DFT results

Task: estimate the HSE06 with spin-orbit coupling where it matters, at 300 K result for Ga₃PSe₃ (C222₁, No. 20) (carriers: holes).
Answer: m*_DOS,h (HSE06) 0.56 m₀

Q: What does HSE06 with spin-orbit coupling where it matters, at 300 K give for MgZn₂BeTe₄ (I4̄, No. 82)?
A: The m*_DOS,h (HSE06) is 0.56 m₀.

Q: What does HSE06 with spin-orbit coupling where it matters, at 300 K give for Mg₃In₂AlP₃Se₂S (Pmn2₁, No. 31) (carriers: holes)?
A: The m*_DOS,h (HSE06) is 1.29 m₀.

Task: estimate the HSE06 with spin-orbit coupling where it matters, at 300 K result for Be4TeS3 (Pmc21) (carriers: holes).
Answer: m*_DOS,h (HSE06) 0.73 m₀